Computed values

Formula & Space group & Case & Method & Remark & Formation energy (E$_{F}$ = E$_{g}$/2) [eV] & q minimizing the formation energy E$_{f}$(q) at E$_{F}$ = E$_{g}$/2 above the VBM [e] \\
\hline
rhombohedral LaAlO$_{3}$ & R$\bar{3}$c & Ag-on-Al substitution, μ$_{i}$ = μ$_{i}$(pure element) for every species & r2SCAN with HSE06 band edges & not checked against measurements & 10.41 & -1 \\